Relaxed structures from a DFT study of Bi on Si's site next to interstitial N in Si (Fd-3m)

They can include metastable forms and reference structures, such as a clean host or a free molecule. Learned potentials proposed many of the starting structures, and made any amorphous part.

A periodic cell (BiNSi255, charge +2), relaxed in r2SCAN:
257
Lattice="-10.8885 10.8885 10.8885 10.8885 -10.8885 10.8885 10.8885 10.8885 -10.8885" pbc="T T T"
Si 10.878 10.893 -10.871
Si 12.244 9.527 -6.816
Si 9.514 12.257 -6.816
Si 8.143 8.162 -5.469
Si 13.61 8.162 -5.466
Si 10.878 10.892 -5.465
Si 8.155 13.617 -5.453
Si 5.438 5.449 -5.437
Si 5.451 16.307 -5.4
Si 9.53 4.093 -4.078
Si 6.802 6.81 -4.082
Si 12.245 6.797 -4.118
Si 9.496 9.532 -4.128
Si 6.781 12.254 -4.105
Si 4.07 14.953 -4.053
Si 4.098 4.114 -4.033
Si 13.601 5.432 -2.757
Si 10.843 8.146 -2.799
Si 8.136 10.885 -2.763
Si 10.888 2.726 -2.72
Si 5.447 2.753 -2.664
Si 8.161 5.448 -2.721
Si 2.715 5.464 -2.696
Si 5.441 8.169 -2.721
Si 2.72 10.888 -2.721
Si 5.446 13.599 -2.708
Si 2.722 16.301 -2.668
Si 12.181 9.522 -1.472
Si 12.252 4.09 -1.366
Si 17.695 4.073 -1.384
Si 9.523 6.812 -1.373
Si 14.97 6.797 -1.419
Si 6.804 9.532 -1.367
Si 4.08 12.243 -1.354
Si 9.478 12.265 -1.428
Si 4.086 1.369 -1.329
Si 9.551 1.371 -1.33
Si 20.406 1.363 -1.344
Si 1.359 4.092 -1.344
Si 6.813 4.109 -1.328
Si 4.085 6.82 -1.347
Si 1.35 14.948 -1.33
Si 4.081 17.682 -1.328
Si 1.352 20.412 -1.329
Si 13.51 8.116 -0.133
Si 10.813 10.873 -0.11
Si 5.448 0.002 0.02
Si 10.902 -0.002 0.014
Si 16.32 0.002 0.004
Si 2.717 2.732 0.017
Si 8.171 2.729 0.013
Si 13.607 2.724 -0.008
Si 19.039 2.729 0.006
Si 10.882 5.45 -0.01
Si 16.299 5.426 -0.042
Si -0.007 5.46 0.006
Si 5.444 5.463 0.018
Si 2.72 8.178 0.004
Si 8.168 8.17 -0.006
Si 5.447 10.888 0
Si 2.724 13.597 0.014
Si -0.008 16.327 0.013
Si 5.452 16.321 0.016
Si 2.72 19.051 0.02
Si 9.525 9.544 1.349
Si 4.092 -1.37 1.371
Si 9.536 -1.364 1.368
Si 14.963 -1.362 1.361
Si 20.404 -1.362 1.368
Si 1.353 1.369 1.369
Si 6.811 1.366 1.37
Si 12.256 1.364 1.365
Si 17.682 1.362 1.362
Si 4.083 4.094 1.368
Si 9.531 4.092 1.366
Si 14.964 4.08 1.362
Si 1.36 6.816 1.362
Si 6.809 6.822 1.367
Si 12.236 6.813 1.363
Si -1.359 9.535 1.362
Si 4.084 9.536 1.361
Si 1.358 12.242 1.365
Si 6.809 12.248 1.358
Si 4.086 14.962 1.368
Si 1.355 17.688 1.37
Si 2.722 0 2.721
Si 8.168 -0.005 2.721
Si 13.607 -0.001 2.722
Si 19.042 0.002 2.721
Si -0.015 2.737 2.722
Si 5.446 2.731 2.721
Si 10.877 2.712 2.717
Si 16.32 2.719 2.722
Si 13.561 5.408 2.716
Si 2.72 5.456 2.721
Si 8.17 5.455 2.721
Si 0.002 8.179 2.722
Si 5.446 8.181 2.719
Si 10.878 8.176 2.716
Si -2.686 10.938 2.716
Si 2.723 10.892 2.722
Si 8.168 10.888 2.722
Si 0.01 13.621 2.717
Si 5.45 13.604 2.724
Si 2.727 16.331 2.721
Si -0.009 19.052 2.721
Si 14.966 -4.084 4.086
Si 6.812 -1.371 4.074
Si 12.252 -1.364 4.082
Si 17.674 -1.36 4.071
Si 4.083 1.366 4.073
Si 9.526 1.354 4.077
Si 14.958 1.361 4.083
Si 1.353 4.096 4.073
Si 6.809 4.093 4.076
Si 12.218 4.06 4.097
Si 17.674 4.085 4.078
Si -1.364 6.825 4.078
Si 4.082 6.824 4.071
Si 9.525 6.812 4.093
Si 1.361 9.541 4.083
Si 6.806 9.532 4.086
Si 4.086 12.247 4.082
Si -1.338 12.28 4.097
Si -4.09 14.974 4.093
Si 1.367 14.973 4.077
Si -1.372 17.69 4.076
Si 14.802 6.677 4.241
Si -3.956 9.696 4.241
Si 12.162 9.401 4.274
Si 8.177 -2.733 5.429
Si 13.61 -2.723 5.445
Si 5.448 0 5.423
Si 10.893 0.001 5.436
Si 16.316 -0.002 5.434
Si 2.718 2.732 5.423
Si 8.173 2.728 5.427
Si -0.007 5.455 5.436
Si 5.448 5.467 5.42
Si 2.723 8.183 5.434
Si 5.444 10.889 5.445
Si 2.721 13.606 5.436
Si -0.006 16.325 5.427
Si 13.604 2.718 5.451
Si 10.879 5.443 5.457
Si -2.697 8.16 5.488
Si 8.161 8.172 5.451
Si 0.003 10.894 5.451
Si 10.85 10.902 5.534
Si -2.721 13.62 5.457
Si 13.571 8.104 5.619
Si -5.382 10.928 5.619
Si 6.811 -4.089 6.785
Si 12.254 -4.094 6.796
Si 4.079 -1.357 6.773
Si 9.535 -1.366 6.785
Si 14.967 -1.361 6.806
Si 1.349 1.373 6.774
Si 6.813 1.365 6.771
Si 12.243 1.357 6.81
Si -1.374 4.095 6.787
Si 4.078 4.114 6.76
Si 9.517 4.08 6.81
Si -4.092 6.813 6.828
Si 1.356 6.829 6.783
Si 6.8 6.809 6.806
Si -1.343 9.54 6.835
Si 4.083 9.532 6.806
Si 6.816 12.244 6.796
Si 1.364 12.255 6.81
Si 4.088 14.964 6.785
Si 12.196 6.749 6.915
Si -6.798 9.52 6.879
Si 9.496 9.512 6.856
Si -4.027 12.303 6.915
Si 5.441 -2.719 8.126
Si 10.895 -2.721 8.148
Si 2.714 0.008 8.121
Si 8.178 0.009 8.132
Si -0.01 2.732 8.135
Si 5.464 2.767 8.09
Si 2.725 5.475 8.125
Si 5.443 13.604 8.148
Si 10.876 -8.155 8.196
Si 8.165 -5.444 8.155
Si 10.884 2.722 8.169
Si -2.721 5.443 8.172
Si 8.162 5.45 8.167
Si -5.435 8.156 8.218
Si 0.011 8.164 8.181
Si 5.441 8.169 8.167
Si 10.857 8.163 8.224
Si -8.17 10.891 8.214
Si -2.691 10.888 8.22
Si 2.722 10.89 8.167
Si 8.146 10.895 8.193
Si 4.088 1.43 9.416
Si 9.537 -4.085 9.505
Si 6.813 -1.36 9.469
Si 12.247 -1.363 9.523
Si 9.52 1.358 9.522
Si -4.082 4.083 9.534
Si 1.345 4.132 9.461
Si 6.798 4.087 9.516
Si -1.361 6.803 9.534
Si 4.078 6.806 9.522
Si 1.367 9.53 9.534
Si 6.79 9.525 9.541
Si 4.084 12.252 9.523
Si 9.501 6.797 9.56
Si -4.072 9.529 9.56
Si 8.185 -2.689 10.847
Si 5.494 0.1 10.756
Si 2.737 2.797 10.779
Si 10.886 0.003 10.881
Si -2.716 2.715 10.884
Si 8.161 2.728 10.879
Si 0.007 5.437 10.884
Si 5.44 5.442 10.883
Si -2.711 8.158 10.904
Si 2.722 8.163 10.888
Si 8.147 8.166 10.906
Si 3.745 -1.023 11.779
Si 1.427 1.295 11.982
Si 6.855 -4.134 12.119
Si 9.51 -6.788 12.244
Si -1.285 4.007 12.244
Si 4.066 4.085 12.238
Si 1.362 6.801 12.247
Si 6.797 1.374 12.251
Si 9.518 4.079 12.254
Si -4.05 6.772 12.257
Si 6.789 6.801 12.256
N 2.629 0.093 12.514
Si 8.144 -5.422 13.626
Bi 5.229 -2.507 13.598
Si 0.131 2.591 13.583
Si 5.434 2.732 13.604
Si -2.669 5.391 13.603
Si 2.722 5.443 13.61
Si 8.155 5.44 13.609
Si -5.424 8.145 13.607
Si 0.006 8.16 13.612
Si 5.429 8.164 13.608
Si 2.821 -0.099 14.198
Si -1.328 1.335 14.961
Si 1.387 4.05 14.961
Si -4.063 4.067 14.964
Si -6.796 6.798 14.963
Si -1.346 6.785 14.964
Si 4.209 1.448 15.163
Si -2.698 2.709 16.322
Si -5.433 5.434 16.317
Si 0.013 5.42 16.322
Si 2.708 2.76 16.422
Si 1.359 1.362 17.748
Si -1.355 4.076 17.69

A periodic cell (BiNSi255, charge +1, net moment 1 μB), relaxed in r2SCAN:
257
Lattice="-10.8885 10.8885 10.8885 10.8885 -10.8885 10.8885 10.8885 10.8885 -10.8885" pbc="T T T"
Si 10.881 10.89 -10.875
Si 12.245 9.526 -6.814
Si 9.517 12.254 -6.816
Si 8.143 8.163 -5.467
Si 13.61 8.163 -5.46
Si 10.879 10.891 -5.463
Si 8.154 13.614 -5.455
Si 5.436 5.447 -5.436
Si 5.447 16.313 -5.412
Si 9.528 4.091 -4.08
Si 6.8 6.809 -4.083
Si 12.247 6.797 -4.109
Si 9.497 9.53 -4.125
Si 6.778 12.253 -4.109
Si 4.072 14.956 -4.06
Si 4.09 4.116 -4.033
Si 10.845 8.149 -2.791
Si 8.129 10.885 -2.768
Si 5.447 2.749 -2.675
Si 10.888 2.728 -2.718
Si 8.16 5.448 -2.72
Si 13.607 5.442 -2.738
Si 2.719 5.466 -2.693
Si 5.44 8.17 -2.72
Si 5.443 13.601 -2.713
Si 2.72 16.3 -2.673
Si 12.178 9.526 -1.46
Si 12.251 4.093 -1.362
Si 17.693 4.063 -1.389
Si 9.523 6.812 -1.37
Si 6.804 9.532 -1.365
Si 4.08 12.244 -1.356
Si 9.466 12.27 -1.436
Si 4.085 1.367 -1.337
Si 9.55 1.37 -1.332
Si 20.408 1.361 -1.347
Si 1.36 4.09 -1.347
Si 6.81 4.105 -1.334
Si 4.083 6.823 -1.344
Si 1.351 14.948 -1.332
Si 4.081 17.684 -1.335
Si 1.353 20.413 -1.337
Si 13.517 8.145 -0.104
Si 10.8 10.887 -0.118
Si 5.447 0.001 0.015
Si 10.901 -0.001 0.014
Si 16.317 0.002 0.007
Si 2.72 2.728 0.013
Si 8.17 2.73 0.012
Si 13.609 2.726 -0.005
Si 19.044 2.725 0.004
Si 16.318 5.416 -0.042
Si -0.004 5.453 0.004
Si 5.444 5.462 0.016
Si 10.884 5.454 -0.004
Si 2.719 8.181 0.007
Si 8.171 8.173 -0.002
Si 5.446 10.89 -0.001
Si 2.722 13.597 0.014
Si -0.009 16.327 0.012
Si 5.449 16.325 0.012
Si 2.719 19.051 0.015
Si 9.534 -1.364 1.367
Si 14.959 -1.362 1.363
Si 20.406 -1.363 1.366
Si 1.367 1.354 1.366
Si 6.809 1.365 1.368
Si 12.256 1.365 1.365
Si 17.684 1.362 1.361
Si -1.351 4.072 1.358
Si 4.084 4.092 1.366
Si 9.529 4.093 1.366
Si 14.967 4.085 1.361
Si 1.359 6.814 1.361
Si 6.81 6.819 1.366
Si 12.237 6.82 1.367
Si 4.083 9.539 1.363
Si 9.53 9.547 1.35
Si 1.356 12.242 1.365
Si 6.808 12.25 1.358
Si 4.085 14.964 1.367
Si 1.356 17.689 1.368
Si 2.73 -0.009 2.721
Si 8.166 -0.005 2.722
Si 13.603 -0.001 2.724
Si 19.043 0.001 2.72
Si 0.006 2.715 2.72
Si 5.446 2.729 2.722
Si 10.878 2.713 2.718
Si 16.321 2.72 2.72
Si -2.704 5.425 2.732
Si 13.568 5.416 2.718
Si 2.72 5.455 2.72
Si 8.171 5.456 2.724
Si 0.001 8.177 2.72
Si 5.447 8.18 2.717
Si 10.887 8.186 2.726
Si -2.695 10.93 2.718
Si 2.722 10.895 2.724
Si 8.168 10.89 2.721
Si 0.008 13.62 2.718
Si 5.449 13.606 2.724
Si 2.726 16.332 2.722
Si -0.008 19.052 2.722
Si 6.81 -1.37 4.077
Si 12.247 -1.364 4.085
Si 17.674 -1.361 4.07
Si 4.084 1.364 4.075
Si 9.525 1.355 4.078
Si 14.956 1.362 4.08
Si 1.356 4.092 4.073
Si 6.809 4.092 4.078
Si 12.221 4.065 4.092
Si 17.678 4.083 4.076
Si -1.362 6.82 4.076
Si 4.082 6.824 4.07
Si 9.528 6.817 4.091
Si 1.359 9.542 4.08
Si 6.807 9.531 4.083
Si -1.344 12.277 4.092
Si 4.085 12.251 4.085
Si 1.366 14.973 4.078
Si -1.371 17.689 4.078
Si 14.821 6.701 4.223
Si -3.98 9.677 4.223
Si 12.171 9.429 4.27
Si 8.173 -2.732 5.434
Si 13.611 -2.724 5.441
Si 5.447 -0.001 5.428
Si 10.887 0 5.441
Si 16.313 -0.002 5.431
Si 2.719 2.731 5.426
Si 8.172 2.725 5.431
Si 13.602 2.72 5.449
Si -0.005 5.455 5.433
Si 5.447 5.466 5.421
Si 2.723 8.185 5.431
Si 0 10.895 5.449
Si 5.445 10.886 5.441
Si 2.721 13.611 5.441
Si -0.004 16.326 5.431
Si 10.88 5.445 5.456
Si -2.704 8.162 5.476
Si 8.162 8.174 5.453
Si 10.845 10.895 5.523
Si -2.725 13.617 5.456
Si 13.564 8.112 5.598
Si -5.391 10.934 5.598
Si 6.809 -4.088 6.793
Si 12.258 -4.095 6.792
Si 4.078 -1.357 6.783
Si 9.529 -1.366 6.795
Si 14.966 -1.362 6.805
Si 1.349 1.372 6.778
Si 6.812 1.362 6.78
Si 12.242 1.359 6.809
Si -1.375 4.096 6.784
Si 4.079 4.113 6.763
Si 9.518 4.082 6.809
Si -4.092 6.813 6.821
Si 1.357 6.832 6.779
Si 6.8 6.809 6.806
Si -1.347 9.537 6.828
Si 4.082 9.532 6.805
Si 6.816 12.24 6.792
Si 1.362 12.256 6.809
Si 4.087 14.969 6.795
Si 12.206 6.752 6.906
Si -6.802 9.523 6.863
Si 9.494 9.519 6.855
Si -4.031 12.292 6.906
Si 5.44 -2.719 8.138
Si 10.902 -2.725 8.143
Si 2.712 0.009 8.13
Si -0.014 2.735 8.133
Si 5.46 2.764 8.097
Si 2.724 5.48 8.121
Si 5.446 13.596 8.143
Si 10.88 -8.159 8.189
Si 8.167 -5.446 8.156
Si 8.167 0.002 8.15
Si 13.607 0 8.167
Si 10.881 2.721 8.17
Si -2.724 5.445 8.167
Si 8.161 5.449 8.168
Si -5.439 8.16 8.205
Si 0.009 8.166 8.176
Si 5.44 8.169 8.168
Si 10.861 8.163 8.214
Si -8.171 10.892 8.202
Si -2.69 10.889 8.216
Si 2.721 10.891 8.167
Si 8.143 10.891 8.195
Si 4.084 1.432 9.428
Si 4.085 -4.078 9.498
Si 9.546 -4.084 9.499
Si 6.799 -1.364 9.498
Si 12.246 -1.363 9.522
Si 9.516 1.358 9.527
Si -4.086 4.086 9.53
Si 1.339 4.143 9.452
Si 6.797 4.086 9.518
Si -1.365 6.807 9.53
Si 4.078 6.805 9.523
Si 1.365 9.53 9.532
Si 6.786 9.526 9.544
Si 4.084 12.252 9.522
Si 9.505 6.799 9.555
Si -4.075 9.529 9.553
Si 8.193 -2.709 10.846
Si 5.465 0.093 10.784
Si 2.722 2.81 10.77
Si 10.883 0 10.883
Si -2.722 2.72 10.882
Si 8.156 2.725 10.885
Si 0 5.443 10.882
Si 5.437 5.439 10.886
Si -2.716 8.161 10.901
Si 2.72 8.164 10.888
Si 8.148 8.165 10.904
Si 3.707 -0.986 11.859
Si 1.385 1.336 11.976
Si 6.919 -4.198 12.115
Si 9.525 -1.358 12.249
Si -1.298 4.019 12.245
Si 4.062 4.08 12.239
Si 1.359 6.801 12.246
Si 6.79 1.372 12.255
Si 9.516 4.08 12.254
Si -4.054 6.775 12.256
Si 6.79 6.799 12.254
Si -6.793 9.514 12.257
N 2.567 0.154 12.505
Bi 5.276 -2.555 13.519
Si 0.111 2.61 13.576
Si 5.423 2.722 13.615
Si -2.678 5.399 13.603
Si 2.719 5.441 13.609
Si 8.153 5.439 13.613
Si -5.425 8.146 13.608
Si 0.003 8.16 13.613
Si 5.43 8.163 13.606
Si 2.917 -0.197 14.16
Si -1.332 1.341 14.96
Si -4.067 4.071 14.968
Si 1.38 4.052 14.96
Si 6.792 4.082 14.979
Si -6.797 6.8 14.966
Si -1.35 6.788 14.968
Si 4.079 6.802 14.971
Si 4.18 1.439 15.158
Si -2.7 2.71 16.32
Si -5.436 5.436 16.322
Si 0.011 5.421 16.321
Si 2.714 2.764 16.411
Si 1.357 1.364 17.733
Si -1.355 4.076 17.691

A periodic cell (BiNSi255), relaxed in r2SCAN:
257
Lattice="-10.8885 10.8885 10.8885 10.8885 -10.8885 10.8885 10.8885 10.8885 -10.8885" pbc="T T T"
Si 12.247 9.513 -6.819
Si 9.521 12.244 -6.808
Si 13.606 8.141 -5.467
Si 10.884 10.871 -5.464
Si 5.482 5.44 -5.382
Si 8.168 8.16 -5.439
Si 5.448 10.885 -5.441
Si 8.162 13.612 -5.449
Si 4.086 4.079 -4.056
Si 12.248 6.8 -4.086
Si 9.529 9.524 -4.084
Si 6.81 12.249 -4.083
Si 4.09 14.973 -4.08
Si 6.833 6.809 -4.043
Si 4.104 9.572 -4.016
Si 5.447 2.718 -2.706
Si 2.721 5.444 -2.703
Si 8.185 5.445 -2.698
Si 13.609 5.441 -2.723
Si 5.458 8.172 -2.696
Si 10.89 8.163 -2.721
Si 2.721 10.919 -2.688
Si 8.169 10.886 -2.721
Si 5.452 13.613 -2.718
Si 2.724 16.333 -2.723
Si 4.079 1.357 -1.352
Si 1.355 4.08 -1.35
Si 6.808 4.086 -1.352
Si 12.247 4.081 -1.366
Si 4.085 6.81 -1.35
Si 14.964 6.803 -1.357
Si 1.362 14.978 -1.357
Si 20.411 1.349 -1.346
Si 17.673 4.075 -1.34
Si 9.542 6.806 -1.346
Si 1.363 9.534 -1.347
Si 6.816 9.531 -1.346
Si 4.09 12.269 -1.34
Si 1.36 20.4 -1.346
Si 5.441 -0.001 0.002
Si 2.717 2.722 0.006
Si 8.167 2.725 0.002
Si 13.608 2.717 -0.003
Si 19.049 2.716 0.008
Si -0.005 5.443 0.007
Si 5.444 5.449 0.006
Si 10.901 5.444 0.007
Si 16.322 5.444 0.009
Si 2.722 8.17 0.007
Si 8.176 8.169 0.008
Si 0 10.89 0.006
Si 5.45 10.893 0.008
Si 2.721 13.62 0.01
Si 2.722 19.041 0.007
Si -0.003 21.766 0.008
Si 9.318 -1.153 1.24
Si 1.356 1.357 1.363
Si 6.749 1.416 1.36
Si 12.246 1.356 1.358
Si 17.69 1.352 1.364
Si -1.366 4.081 1.365
Si 4.053 4.112 1.361
Si 9.532 4.084 1.359
Si 14.967 4.079 1.361
Si 1.343 6.822 1.363
Si 6.809 6.809 1.363
Si 12.26 6.806 1.365
Si 4.085 9.531 1.365
Si 9.535 9.533 1.36
Si 1.359 12.253 1.365
Si 6.813 12.252 1.364
Si 4.086 14.975 1.361
Si 1.359 17.682 1.365
Si 2.719 -0.006 2.717
Si 13.637 0.02 2.722
Si 19.049 -0.01 2.725
Si 8.08 0.085 2.737
Si -0.005 2.718 2.722
Si 10.896 2.725 2.717
Si 16.342 2.73 2.719
Si 5.403 2.762 2.719
Si -2.721 5.449 2.723
Si 8.171 5.446 2.717
Si 13.623 5.446 2.723
Si 2.7 5.465 2.723
Si -0.017 8.182 2.722
Si 5.447 8.17 2.722
Si 10.896 8.17 2.714
Si 2.716 10.887 2.723
Si 8.175 10.894 2.725
Si -0.005 13.609 2.725
Si 5.435 13.6 2.719
Si 2.719 16.319 2.723
Si -0.005 19.046 2.714
Si 6.794 -1.365 4.076
Si 17.69 -1.379 4.083
Si 4.078 1.36 4.072
Si 9.53 1.372 4.076
Si 14.993 1.375 4.085
Si -4.08 4.088 4.08
Si 1.355 4.084 4.079
Si 6.805 4.087 4.072
Si 12.267 4.082 4.073
Si -1.365 6.812 4.083
Si 4.081 6.811 4.079
Si 9.541 6.807 4.069
Si 1.353 9.53 4.083
Si 6.81 9.532 4.08
Si 4.077 12.245 4.08
Si -1.373 12.254 4.083
Si 6.79 14.949 4.085
Si 1.358 14.963 4.089
Si -1.364 17.692 4.078
Si 4.084 17.675 4.073
Si 9.433 -4.171 4.183
Si 15.028 -4.009 4.249
Si 12.336 -1.268 4.183
Si 5.438 -0.008 5.431
Si 2.719 2.717 5.431
Si 8.173 2.728 5.431
Si 13.619 2.724 5.446
Si -0.004 5.446 5.44
Si 5.448 5.446 5.431
Si 10.913 5.447 5.421
Si -2.725 8.173 5.444
Si 2.719 8.169 5.44
Si 8.183 8.17 5.425
Si 13.606 8.169 5.437
Si -0.007 10.89 5.444
Si 5.442 10.891 5.44
Si -2.742 13.62 5.432
Si 8.168 13.605 5.447
Si -0.003 16.336 5.437
Si 5.441 16.324 5.446
Si 8.138 -2.716 5.47
Si 10.881 0.027 5.47
Si -5.435 5.446 5.45
Si 2.72 13.6 5.45
Si 10.834 -5.463 5.551
Si 13.629 -2.669 5.551
Si 6.785 -4.088 6.823
Si 12.241 -4.076 6.843
Si 4.081 -1.397 6.769
Si 9.53 -1.365 6.812
Si 1.359 1.336 6.771
Si 6.818 1.348 6.776
Si 12.253 1.38 6.823
Si -1.367 4.086 6.797
Si 4.091 4.074 6.784
Si 9.562 4.084 6.769
Si -4.075 6.808 6.813
Si 1.366 6.799 6.799
Si 6.829 6.806 6.771
Si 12.254 6.806 6.803
Si -1.362 9.527 6.807
Si 4.08 9.532 6.797
Si 9.53 9.524 6.805
Si 1.357 12.24 6.813
Si 6.805 12.244 6.806
Si -4.09 12.255 6.801
Si -1.373 14.984 6.788
Si 4.081 14.964 6.809
Si 9.482 -6.827 6.873
Si 2.716 -0.052 8.107
Si -0.009 2.69 8.117
Si 5.462 2.704 8.127
Si 2.734 5.431 8.146
Si 8.217 5.449 8.107
Si -5.465 8.172 8.14
Si 5.475 8.174 8.117
Si -0.006 13.63 8.14
Si 10.882 -8.181 8.192
Si 8.135 -5.445 8.201
Si 5.43 -2.725 8.172
Si 10.881 -2.716 8.191
Si 8.167 -0.002 8.162
Si 10.891 2.735 8.172
Si -2.705 5.452 8.184
Si 0.006 8.159 8.161
Si 10.891 8.164 8.167
Si -8.168 10.869 8.191
Si -2.727 10.892 8.158
Si 2.714 10.871 8.183
Si 8.168 10.885 8.168
Si 5.441 13.602 8.17
Si 4.113 1.271 9.428
Si 6.894 4.052 9.428
Si 9.519 -4.086 9.542
Si 1.363 -1.363 9.523
Si 6.811 -1.371 9.523
Si -1.356 1.36 9.522
Si 9.536 1.354 9.523
Si 1.37 4.015 9.459
Si -4.072 4.085 9.532
Si -6.804 6.807 9.522
Si 4.15 6.795 9.459
Si 9.528 6.803 9.523
Si -4.112 9.528 9.495
Si 6.805 9.521 9.522
Si 4.08 12.237 9.532
Si -1.363 12.277 9.495
Si -1.326 6.807 9.55
Si 1.358 9.491 9.55
Si 2.747 2.597 10.748
Si 5.568 5.418 10.748
Si 2.721 -2.721 10.888
Si 8.163 -2.723 10.895
Si 0.007 0.007 10.888
Si 5.451 -0.012 10.876
Si -2.71 2.723 10.893
Si 8.177 2.714 10.876
Si -5.44 5.446 10.885
Si 0.037 5.37 10.854
Si 10.886 5.444 10.888
Si 2.795 8.128 10.854
Si -2.757 8.179 10.852
Si 8.158 8.158 10.888
Si -0.014 10.922 10.852
Si 5.442 10.875 10.893
Si 4.165 4 11.936
Si 1.808 6.358 12.032
Si 4.087 -1.361 12.246
Si 1.388 1.366 12.236
Si 6.776 1.39 12.239
Si 9.526 4.079 12.246
Si -4.079 6.808 12.246
Si 6.799 6.777 12.236
Si -6.807 9.522 12.248
Si 9.52 9.519 12.249
Si 6.801 -4.083 12.254
Si 9.509 -1.344 12.252
Si -1.342 4.079 12.259
Si 4.086 9.507 12.259
N 3.015 5.15 12.476
Bi 0.053 8.112 13.397
Si 5.444 -2.718 13.613
Si 2.725 0 13.606
Si 8.143 0.022 13.604
Si 0.028 2.728 13.616
Si 5.386 2.779 13.572
Si -2.744 5.416 13.611
Si 8.165 5.44 13.606
Si 5.438 8.137 13.616
Si -5.449 8.158 13.606
Si 2.527 5.638 14.071
Si 4.09 -4.081 14.977
Si 1.361 -1.359 14.967
Si 6.8 -1.351 14.972
Si -1.345 1.363 14.972
Si 4.07 1.383 14.957
Si 6.782 4.095 14.957
Si 1.285 4.025 15.137
Si 0.006 -0.003 16.338
Si 5.434 0.019 16.32
Si 2.725 2.683 16.395
Si 4.069 -1.35 17.676
Si 1.356 1.332 17.734
